Computed values

Task: estimate the rev-vdW-DF2 result for Nb(CO)<sub>4</sub> surface species on a NbSi<sub>2</sub>(10-12) slab with silicon termination (remark: this method missed its lab check; the surface itself rearranges).
Answer: energy of formation from Nb(s), CH<sub>4</sub>(g), H<sub>2</sub>O(g) and H<sub>2</sub>(g) 5.64 eV

Q: What does RPBE//PBE0-D3(BJ) give for the gas-phase reaction Ru(C6H6)(tmm) → Ru(tmm) + C6H6 (tmm: trimethylenemethane) (remark: not checked against measurements)?
A: The molar reaction enthalpy at 298 K is 223.7 kJ mol⁻¹.

Q: What does harmonic transition-state theory on rev-vdW-DF2 give for AlCl2I* -> AlCl2* + I* on γ-TiAl(110) with Al termination (remark: this method missed its lab check on barriers; the saddle is mainly another motion than the bond's breaking)?
A: The log10 of the rate constant of the forward reaction in s⁻¹ at 200 °C is 11.5, the log10 of the rate constant of the forward reaction in s⁻¹ at 300 °C is 11.7, the log10 of the rate constant of the forward reaction in s⁻¹ at 400 °C is 11.8, the log10 of the site-normalized backward rate constant in s⁻¹ at unit coverages, 300 °C is 11.3 and the log10 of the reaction probability per gas-surface collision at 300 °C is 0.0.

Task: estimate the r2SCAN+rVV10 on rescaled rev-vdW-DF2 geometries result for C diffusion from below toward the Si-terminated (111) facet of C54 TiSi<sub>2</sub> (axes a < b < c, 1.5 C atoms/nm², from its most stable site up to 2.15 Å deep to that on the surface) (remark: not checked against measurements; the clean surface is partly reconstructed; a host atom moved far off its site).
Answer: E<sub>a</sub> (overall, without ZPE) 0.66 eV

Q: What does r2SCAN+rVV10//rev-vdW-DF2 give for cyclo[CH(SiH3)CHCHCHCH] adsorbed on Si-terminated CoSi2(111) (remark: the same calculation in rev-vdW-DF2 missed its lab check)?
A: The E<sub>ads</sub> (negative if bound) is -0.96 eV and the formation energy w.r.t. SiH<sub>4</sub>(g) + CH<sub>4</sub>(g) + H<sub>2</sub>(g) is 5.81 eV.

Q: What does DD-PBE0 give for oxygen vacancy, amorphous InGaZnO<sub>4</sub>, 3 K/ps cooling (E<sub>F</sub> at the CBM, referenced to ½O<sub>2</sub>) (remark: a learned potential made the glass; not checked against measurements)?
A: The SD over samples of the formation energy at the ground-state site, q = +2 is 0.23 eV and the SD over samples of the formation energy at the ground-state site, q = 0 is 0.16 eV.

Q: What does r²SCAN give for Ca<sub>i</sub> in diamond-cubic germanium (at the global minimum of its migration energy profile) (remark: this method missed its lab check)?
A: The isotropic elastic dipole in charge state +2 with the Fermi level at the VBM (positive for lattice expansion) is 13.8 eV.

Q: What does binary-encounter-Bethe (BEB) theory on Hartree-Fock orbitals with an ωB97M-V threshold give for gaseous AlCl3(PH3) (name: trichloro(phosphine)aluminium) (remark: not checked against measurements)?
A: The rate coefficient for ionization by electron impact (Maxwell–Boltzmann distribution, k_BT_e = 2 eV) is 2.9e-16 m³/s, the rate coefficient for ionization by electron impact (Maxwell–Boltzmann distribution, k_BT_e = 3 eV) is 2.9e-15 m³/s, the rate coefficient for ionization by electron impact (Maxwell–Boltzmann distribution, k_BT_e = 5 eV) is 2.1e-14 m³/s and the rate coefficient for ionization by electron impact (Maxwell–Boltzmann distribution, k_BT_e = 10 eV) is 1.2e-13 m³/s.

Q: What does r²SCAN give for an In atom (bonded to 6 O; to 5 O without the defect; 2.84 Å from the defect) at interstitial H (charge -1; as a hydroxyl; nearest metals In at 2.5 Å, In at 2.8 Å, In at 2.8 Å, Ga at 2.8 Å and Zn at 2.9 Å) in amorphous In-Ga-Zn oxide (In:Ga:Zn = 10:1:1) (remark: not checked against measurements; a learned potential made the glass; it may ionize in a larger cell; metals trap two of the electrons, and in HSE06 such forms are almost never as stable as charge +1; includes a lasting rearrangement of the glass; without the cell's charged background, about 0.2 eV higher per unit of positive charge; with the core hole its sign may differ)?
A: The In 1s binding energy shift in the initial-state approximation, relative to the In mean in the pristine film is -0.84 eV and the initial-state In 1s core-level binding energy shift relative to the same atom in the defect-free structure is -0.73 eV.

Task: estimate the HSE06//r2SCAN+rVV10 result for the removal of one surface atom as H2O(g) on initially bare amorphous HfO2, after adsorbing 10.0 HCl per nm² (1.20 nm² cell) (remark: not checked against measurements; a rebuilt layer, which a real surface needn't reach; an upper bound; one patch of a glass that a learned potential made).
Answer: lowest removal energy found among the sites, with any ligands supplied by the surface 0.63 eV

Q: What does PBEsol give for the band of the antisymmetric Si-N stretch of NH bonded to two Si (one mode per cell) at the reacting site before the step N-H* + Hf(NEtMe)4 → N-Hf(NEtMe)3* + HNEtMe on (0001) surface of β-Si<sub>3</sub>N<sub>4</sub> bearing 6.0 NH<sub>2</sub> and 6.0 NH per square nanometer (cell area 1.5 nm²) (remark: not checked against measurements; less sure, as it couples to atoms that were held; rough, from few k-points)?
A: The IR intensity per cell summed over both in-plane directions is 510 km/mol.

Q: What does r2SCAN+rVV10 give for vacancy-compensated N-doped tetragonal HfO<sub>2</sub> (P42/nmc), with N on 3.12% of anion sites and vacancies on 1.56% of O sites (epitaxially matched to polar-phase (001) at +2% in-plane biaxial strain, oriented to minimize its own energy, Hf<sub>32</sub>O<sub>61</sub>N<sub>2</sub> cell) (remark: the tetragonal cell is distorted, and is tetragonal only on average)?
A: The density ρ is 10.180 g/cm³ and the effective infrared-active mode frequency is 241 cm-1.

Task: estimate the PBE0-D3(BJ) result for the gas-phase reaction Ag(Me-amd) + H2O → Ag(OH) + HMe-amd (Me-amd: N,N'-dimethylacetamidinato) (remark: not checked against measurements; the saddle lies below the separated products; the reactants first form a complex; the barrier from the reactants' complex may be much higher).
Answer: enthalpy of activation at 298 K (one step, relative to separated reactants) -69.4 kJ mol⁻¹ and Eyring activation entropy of one step at 298 K and 1 bar, with separated reactants as reference -159 J/(mol K)

Q: What does r2SCAN-D4/SMD//B3LYP-D4 with no outer waters give for the aqueous conversion of [MoO3(C3H2O4)(H2O)]²⁻ (distorted octahedral, singlet, ligand bound by 2 carboxyl O) to [MoO3(C3H2O4)]²⁻ (trigonal bipyramidal, singlet, ligand bound by 2 carboxyl O) (balanced by liquid water; ligand, in any protonation state: malonate) (remark: not checked against measurements)?
A: The ΔG° at 25 °C is -3.9 kJ mol⁻¹.

Task: estimate the HSE06-D3(BJ)//r2SCAN+rVV10 result for MoO2Cl2 adsorbed on a full inhibitor layer of butylphosphonic acid (bound by BuPO3H2 + OH* → PC4H10O3* + H2O; 3.4 per nm²), less one molecule per cell, on native oxide of molybdenum, modeled as amorphous MoO<sub>3</sub> with 4.1 OH per nm² (1.46 nm² supercell) (remark: not checked against measurements; one patch of a glass that a learned potential made; the reference layer relaxed to a lower form).
Answer: molecular E<sub>ads</sub>, negative for exothermic adsorption -0.82 eV

Q: What does r2SCAN on r2SCAN+rVV10 geometries give for S-site-doped 2H-MoS<sub>2</sub> (P63/mmc) with an atomic ratio As/(S + As) of 2.08% (7.7×10²⁰ cm⁻³) (layered bulk, neutral dopants in a periodic supercell, undoped r2SCAN+rVV10 lattice parameters, without SOC) (remark: not checked against measurements)?
A: The valence band maximum minus Fermi energy for the pristine crystal with an equal number of holes in the rigid-band picture is 0.382 eV and the rigid-band density of states at the Fermi level of the undoped host at the same hole concentration is 3.4e+21 per eV per cm³.

Q: What does r2SCAN + Boltzmann transport with electron-phonon scattering give for SrTl in Pm-3m, #221 (remark: this method missed its lab check on Hall coefficients for a constant mean free path; the phonons aren't converged)?
A: The initial slope dρ_H/dB of the ordinary Hall resistivity at 295 K (negative if electron-like) is 1.24 ×10⁻¹⁰ m³/C and the Hall mobility limited by electron-phonon scattering at T = 295 K is 3.7 cm² V⁻¹ s⁻¹.

Q: What does HSE06+rVV10 on r2SCAN+rVV10 geometries give for lone V adatom on a suspended 1H-MoS<sub>2</sub> sheet, one layer thick, with a 21.8° tilt boundary of pentagons and heptagons with S-S bonds (remark: not checked against measurements; leaving the opening costs more)?
A: The trans-sheet penetration energy barrier measured from the deepest adsorption or binding site is 2.02 eV.

Q: What does PBEsol give for B at the coincidence interface of Rh(111) with TiN(001) (one solute atom per 1.00 nm², matched at 16:11 surface cells, rotated by 4.3°, TiN strained by 2.4% and -0.8%) (remark: not checked against measurements; an idealized interface, with no sites tried inside the TiN)?
A: The E<sub>seg</sub>,min (from a bulk Rh interstitial site, negative if bound) is -1.21 eV.

Task: estimate the r²SCAN result for planar-constrained hexagonal h-AlN with 8.33% of the cations replaced by La (in-plane lattice fixed to that of wurtzite (0001) at -3% biaxial strain, one Al<sub>44</sub>La<sub>4</sub>N<sub>48</sub> special quasirandom structure) (remark: not checked against measurements).
Answer: a-axis lattice parameter 3.088 Å and lattice constant c 5.546 Å

Q: What does PBE0-D3(BJ)//ωB97X-D3(BJ) give for gaseous Ni(C2H4)(CO) (name: carbonyl(ethylene)nickel) (remark: not checked against measurements)?
A: The E(neutral) − E(anion) with both at the neutral equilibrium geometry is 0.32 eV.

Task: estimate the ωB97M-V//r2SCAN+rVV10 result for the reaction Cd* + F* + SiCl4(g) → CdCl* + SiFCl3(g) at a top Cd atom (originally bonded to 7 F) on (111) facet of CdF<sub>2</sub> (1.50 nm² surface cell) (remark: not checked against measurements).
Answer: reaction energy for uptake of the ligand -1.29 eV

Task: estimate the PBEsol result for planar-constrained hexagonal h-AlN with 33.3% of the cations replaced by Sc (in-plane lattice fixed to that of wurtzite (0001) at -1% biaxial strain, one Al<sub>32</sub>Sc<sub>16</sub>N<sub>48</sub> special quasirandom structure) (remark: not checked against measurements).
Answer: total energy relative to the wurtzite-structure film 253.0 meV per formula unit

Task: estimate the HSE06 result for Cl<sub>i</sub> in cubic boron phosphide (remark: a lower state may be missing; not converged with the cell's size; a charge may not be stable; this method missed its lab check).
Answer: charge-state transition level (1-/0) referenced to the VBM 1.89 eV and charge-state transition level (1-/0) under the CBM 0.07 eV

Q: What does CCSD(T)//ωB97X-D3(BJ) give for the reaction Ga(GeH<sub>3</sub>)Cl<sub>2</sub>(g) + e⁻ → GaCl<sub>2</sub>(g) + GeH<sub>3</sub>⁺(g) + 2e⁻ (remark: not checked against measurements)?
A: The 0 K thermochemical limit for the reaction is 10.86 eV.

Q: What does RPBE//rev-vdW-DF2 give for the dissociation of adsorbed SiH<sub>2</sub>Cl into adsorbed SiH<sub>2</sub> and Cl on Rh(211) (remark: not checked against measurements; a bond is so stretched that an adsorbate may be little more than its pieces)?
A: The ΔE of reaction with adsorbates at infinite separation is -0.50 eV.

Task: estimate the RPBE//rev-vdW-DF2 result for the dissociation of adsorbed H<sub>2</sub> into 2 H adatoms on Si-terminated tetragonal MoSi<sub>2</sub>(112) at an initial H coverage of 9.7 nm⁻² (surface cell area 1.24 nm²) (remark: the surface itself rearranges; the barrier may be too high, as the path starts above the reactants' lowest state; the layer rearranges into a higher form than its reference, and a lower one may exist; DFT didn't follow the whole path).
Answer: reverse activation energy relative to the separately adsorbed products 1.27 eV

Q: What does r²SCAN give for a Ga atom (bonded to 4 O; 2.79 Å from the defect) at interstitial H (charge -1; as a hydroxyl; nearest metals In at 2.7 Å, In at 2.7 Å, In at 2.7 Å, Ga at 2.8 Å and In at 3.2 Å) in amorphous In-Ga mixed oxide with a molar In-to-Ga ratio of 3:1 (remark: such values missed their lab check; a learned potential made the glass; metals trap two of the electrons, and in HSE06 such forms are almost never as stable as charge +1; includes a lasting rearrangement of the glass)?
A: The ⁷¹Ga NMR quadrupolar coupling parameter C_Q is 23.3 MHz and the asymmetry parameter of the nuclear quadrupole interaction is 0.21.

Q: What does r2SCAN on HSE06 geometries give for the As<sub>Si</sub>–O<sub>C</sub> center in 4H-silicon carbide (4H polytype, charge +2, spin 1/2, on the hexagonal site of C and the quasi-cubic site of Si, about Cs symmetry, nucleus: C with 4 Si at 1.86 to 1.90 Å, 4.62 Å from the atom with the most spin, mean of 2 alike)?
A: The Voronoi atomic spin population ρ is 0.019 electrons.

Q: What does LAK + Boltzmann transport give for Os2Al3-type Ru2Al3(110) with one adsorbed Cl atom per cell (155 Å² surface cell) (remark: the same calculation in r2SCAN missed its lab check on pure metals)?
A: The diffuse scattering fraction 1 - p (0 for specular scattering) is 0.536, the thickness-normalized surface resistivity contribution, Δρ·t per surface, thick film, current-direction average is 27.49 μΩ cm nm, the Δρ·d per surface, thick-film limit, I ∥ [1-10] is 17.71 μΩ cm nm, the Δρ·d per surface, thick-film limit, I ∥ [001] is 37.28 μΩ cm nm, the non-specular (diffuse) scattering cross section per defect is 20.0 Å² and the defect contribution to resistivity times film thickness, relative to the clean surface and normalized to 1 defect/nm² is 10.27 μΩ cm nm.

Task: estimate the r2SCAN on HSE06 geometries result for a vacancy of Si in ZrSiO4 in I41/amd (charge -1, spin 1/2, about C1 symmetry, nucleus: Zr with 8 O at 1.95 to 2.37 Å, 4.3 Å from the atom with the most spin) (remark: the state is in doubt; the isotropic part lacks core polarization; in a test radical the isotropic part was over 25% off the all-electron value).
Answer: ⁹¹Zr dipolar hyperfine term T (A∥ = a<sub>iso</sub> + 2T) -0.69 MHz

Q: What does r2SCAN+rVV10 give for polar orthorhombic (Pca21) Hf<sub>0.5</sub>Zr<sub>0.5</sub>O<sub>2</sub> with Ge on 6.25% of the cation sites ((001)-oriented film at +1% epitaxial strain, biaxial, one Hf<sub>15</sub>Zr<sub>15</sub>Ge<sub>2</sub>O<sub>64</sub> special quasirandom structure, uniform switching in which polar layers become spacers and vice versa) (remark: this method missed its lab check; the path passes a structure below both polar states; real films switch at far lower fields)?
A: The forward intrinsic coercive field (maximum-slope estimate from the switching path) is 18.5 MV/cm and the intrinsic switching field from the maximum slope of the energy path, backward is 19.9 MV/cm.